DFT results

- film of orthorhombic GeSe(100) on orthorhombic BaCu4S3(011): r2SCAN+rVV10 interfacial work of separation 0.50 J m-2, minimum interfacial distance 2.38 Å, potential step due to the interface dipole -0.10 eV
- film of trigonal Pr2O2Se(0001) on orthorhombic Al2TiO5(010): r2SCAN+rVV10 interfacial work of separation 1.36 J m-2, minimum interfacial distance 1.78 Å, potential step due to the interface dipole -1.43 eV
- F-43m NbRuSb(110) on P-4m2 Ga2AsP(112) [zincblende (110)]: r2SCAN+rVV10 with HSE06 band edges band offset VBM(NbRuSb) − VBM(Ga2AsP) -0.17 eV, band offset CBM(NbRuSb) − CBM(Ga2AsP) -0.94 eV
- film of trigonal Te(10-10) on rhombohedral RbSmSe2(10-14): r2SCAN+rVV10 interfacial work of separation 0.37 J m-2, minimum interfacial distance 3.01 Å, potential step due to the interface dipole 0.74 eV
- junction between SiGe (Ge fraction 0.34375) and Si, strained to Ge (001): HSE06 with spin–orbit coupling band offset CBM(Si) − CBM(Si0.65625Ge0.34375) -0.287 eV, band offset VBM(Si0.65625Ge0.34375) − VBM(Si) 0.166 eV, theoretical Eg(Si0.65625Ge0.34375) 0.589 eV, theoretical Eg(Si) 0.469 eV
- film of orthorhombic TiB(101) on orthorhombic BaI2(001): r2SCAN+rVV10 minimum interfacial distance 2.85 Å, potential step due to the interface dipole 1.44 eV
- GaN channel with a P0.6Sc0.4O2.1 dielectric: r2SCAN meta-GGA (remark: a learned potential made the glass) density ρ of the insulating film 2.367 g cm⁻³, high-frequency dielectric constant of the insulator 2.433
- GaN channel with a Zr0.8Zn0.2O1.8 dielectric: dielectric-dependent PBE0 (remark: a learned potential made the glass) theoretical gate dielectric bandgap 5.420 eV
- orthorhombic RuSb2(010)/cubic ScNiSb(110) heterointerface: r2SCAN+rVV10 with HSE06 band edges band offset VBM(RuSb2) − VBM(ScNiSb) -0.60 eV, band offset CBM(RuSb2) − CBM(ScNiSb) -0.43 eV
- film of tetragonal ZrO2(001) on orthorhombic SrBi2Ta2O9(100): r2SCAN+rVV10 minimum interfacial distance 2.12 Å
- GaN channel with a Si0.9Ta0.1O1.49N0.37 dielectric: r2SCAN with hybrid band edges (remark: a learned potential made the glass) ΔEv (barrier for holes) 0.557 eV
- tetragonal InGaAs2(100) [zincblende (110)]/cubic Rb2TeCl6(110) heterointerface: r2SCAN+rVV10 with HSE06 band edges band offset VBM(InGaAs2) − VBM(Rb2TeCl6) 2.51 eV, band offset CBM(InGaAs2) − CBM(Rb2TeCl6) -0.01 eV